Simulation summary

PBE0-D3(BJ)//ωB97X-D3(BJ) gives the gas-phase dissociative electron attachment e⁻ + ZnCl2(NMe3) → ZnCl(NMe3) + Cl⁻ (remark: not checked against measurements) a thermochemical threshold energy at 0 K of 1.09 eV.